Mg at the Σ3 (111)[1-10] symmetric tilt grain boundary (coherent twin) in fcc Rh, 1.33 solute atoms per nm²
functional: r²SCAN
remark: this method missed its lab check
lowest segregation energy E_seg,min with respect to the most stable solute site in bulk Rh (negative if bound): -0.10 eV